With PET-OMat-S (machine-learned potential), we obtain for MgHg2ZnTe3S in Cm an E_f of -0.44 eV per atom.
With revM11, we obtain for YInP2O8 in I-4m2, no. 119 a calculated E_g of 11.30 eV.
With DFT (PBEsol), we obtain for CaMgPtGaO6 in R3 an E_f of -1.78 eV per atom.
With HSE06 hybrid DFT, we obtain for TaNbMo8 in Cmmm, no. 65 a DOS within ~0.4 eV of E_F of 0.372 states/eV per atom and a highest zone-center phonon frequency of the computed cell of 284.5 cm-1.
Calculations on WAlS4 in Cmmm, no. 65 with vdW-DF3-opt2 yield a DOS within ~0.4 eV of E_F of 0.543 states/eV per atom.
With B1WC, we obtain for MgAg2GeSe4 in I-4, no. 82 ([100] axis strained by +1.6%, remaining dimensions unchanged) a calculated smallest valence-to-conduction band gap at the same k-point of 1.481 eV, a strain energy per atom of 1.262 meV/atom and an axial stress under uniaxial loading (tensile positive) of 1.078 GPa.
With r2SCAN meta-GGA, we obtain for BaAgBr3 in C2/m an average Br nearest-neighbor distance of 2.700 angstrom.
Calculations on K2Mg3SiP4 in C222 with DFT (PBEsol) yield a static ε_r of 13.9.
Calculations on Sc3ZnGa2 in P4/mmm, no. 123 with HSE06 hybrid DFT (remark: without LO-TO splitting) yield an ω_max(Γ) of 231 cm-1.
Calculations on MgCu4Tl in F-43m, no. 216 with PET-OMat-S (machine-learned potential) (remark: without LO-TO splitting) yield an ω_max(Γ) of 275 cm-1.
With BLYP+U, we obtain for KTiF5 in Immm, no. 71 a lowest q = 0 optical phonon frequency ν_opt (minus sign if imaginary) of 39.22 cm-1, a mean clamped-ion dielectric constant of 2.019 and a directionally averaged long-wavelength refractive index of 1.421.
With r2SCAN meta-GGA, we obtain for Cd5SSe4 in I-4m2, no. 119 a lowest q = 0 optical phonon frequency ν_opt (minus sign if imaginary) of 34.87 cm-1, a directionally averaged lattice thermal conductivity κ_L at 300 K of 7.019 W m⁻¹ K⁻¹, a lattice thermal conductivity perpendicular to the c axis at 300 K of 7.432 W m⁻¹ K⁻¹ and a Tr(κ_L)/3 at 300 K with zero isotopic mass variance of 7.193 W m⁻¹ K⁻¹.
With HSE06 hybrid DFT, we obtain for TaRh2Al3 in P4/mmm a lowest q = 0 optical phonon frequency ν_opt (minus sign if imaginary) of 103.4 cm-1.
With GW (G0W0@r²SCAN), we obtain for Ga5P4Sb in R3m, no. 160 (under an applied pressure of 4.5 GPa) (remark: doubtful) a calculated E_g of 0.74 eV.
Calculations on wolframite-type indium orthovanadate ((001) biaxial strain, ε = +3%) with HSE06 hybrid DFT yield a calculated E_g of 3.02 eV.
With DFT (PBEsol), we obtain for Ca2IrInN in P4/mmm, no. 123 a calculated E_g of 0.00 eV.
With TM, we obtain for ZrCo2Zn in Fm-3m, no. 225 a DOS within ~0.2 eV of E_F of 0.278 states/eV per atom and a mean Fermi velocity ⟨v_F⟩ of 3.299 10⁵ m/s.
Calculations on Ga3AlN3As in P3m1, no. 156 (strained +3.6% in shear between [1-100] and [11-20]) with r2SCAN meta-GGA yield a DOS within ~0.2 eV of E_F of 0.098 states/eV per atom and a shear stress of 2.644 GPa.
Calculations on LaScCuSi2 in I-4m2, no. 119 with DFT-LDA yield a DOS within ~0.2 eV of E_F of 0.541 states/eV per atom.
With TM, we obtain for CaSb2SnO6 in R3 a volume of 15.8 Å³/atom.
With r2SCAN meta-GGA, we obtain for Co3In2Ge2 in Immm (remark: without LO-TO splitting) an ω_max(Γ) of 286 cm-1.
With MGGAC, we obtain for Ag3GaP2O8 in C2/m, no. 12 (remark: doubtful) a hole effective mass (harmonic mean over directions) of 3.175 m₀.
Calculations on Ru2CuAl3 in Cmmm, no. 65 with HSE06 hybrid DFT yield a DOS within ~0.2 eV of E_F of 0.207 states/eV per atom, a Voigt–Reuss–Hill shear modulus of 116.8 GPa, a Young's modulus (Voigt–Reuss–Hill average) of 290.8 GPa, a Poisson's ratio ν_H in the Hill approximation of 0.245, a polycrystalline P-wave velocity of 6.864 km/s and a polycrystalline shear wave velocity of 3.988 km/s.
Calculations on TaNb3As4 in C2, no. 5 with PET-OMat-S (machine-learned potential) yield an E_f of -0.63 eV per atom.
With r²SCAN+D3(BJ), we obtain for Sc2SbAsO6 in R3m, no. 160 (remark: without LO-TO splitting) an ω_max(Γ) of 770 cm-1.
Calculations on Fe2AlSi in P4/mmm, no. 123 with MACE-MPA-0 (machine-learned potential) yield a lowest q = 0 optical phonon frequency ν_opt (minus sign if imaginary) of 191.7 cm-1.
With TASK, we obtain for B3As2Sb in I-4m2 (+2.25% shear strain between [001] and [110]) a calculated smallest valence-to-conduction band gap at the same k-point of 1.145 eV.
Calculations on Sc3HfTa2P6 in C2/m, no. 12 with PET-OMAD-S (machine-learned potential) yield a volume of 17.0 Å³/atom.
With r2SCAN meta-GGA, we obtain for Nb6Al2InC3 in Cm, no. 8 a volume of 15.0 Å³/atom.
Calculations on Ca2PdAu in Fm-3m, no. 225 ((110) biaxial strain, ε = +1%) with WC yield a calculated E_g of 0.00 eV.
Calculations on Ca2C in Fm-3m, no. 225 with PBEsol+SOC yield a lowest q = 0 optical phonon frequency ν_opt (minus sign if imaginary) of 225.2 cm-1.
With r2SCAN meta-GGA, we obtain for FeAuF6 in R-3, no. 148 a volume of 13.6 Å³/atom.